DFT results

RbMnSb (space group P4/nmm, tetragonal), point defect Va(Rb)⁰, (001) biaxial strain ε = -1.5% (indexed on the ordered crystal's axes), 24 atoms per cell, elemental reference states by r²SCAN+rVV10 (remark: doubtful: it includes the strain energy of another functional's geometry) => formation energy 1.40 eV
Ti3CoPd2Ge3 (space group Amm2), (010) surface, 11.5 Å film by PBE => mean nearest-neighbor separation 2.514 Å, vertical distance between the film's topmost and bottommost nuclei 9.912 Å, shortest nearest-neighbor distance 2.401 Å
ZrN (space group P63/mmc), (10-10) surface, 8.2 Å film by PBEsol => specific surface energy 2.36 J/m^2
ScNbB2 (space group Pmc2_1, orthorhombic) by PBEsol => density of states within about 0.4 eV of the Fermi energy 0.534 states/eV per atom
TiSiC2 (space group P6_3mc, hexagonal), point defect Nb(Ti), 1 out of 8 by PBEsol (remark: doubtful) => net spin magnetic moment per cell 0.133 Bohr magnetons, maximum spin magnetic moment on a single atom 0.021 Bohr magnetons
HfTiS2Se2 (space group Cm, monoclinic) by PBE+D3(BJ) => lattice parameter a 13.14 Å, b 3.545 Å, unit-cell edge length c 6.141 Å, density 5.854 g/cm3, mean nearest-neighbor separation 2.490 Å, β angle of the conventional unit cell 117.2 deg
Ni3Sn2 (space group Pnma), (001) surface, 8.2 Å film by PBE => density of states within about 0.2 eV of the Fermi energy 0.754 states/eV per atom
TaTiSi2 (space group Cmmm, orthorhombic), (100) face, 3.6-Å-thick slab by PW91 => electron work function 3.64 eV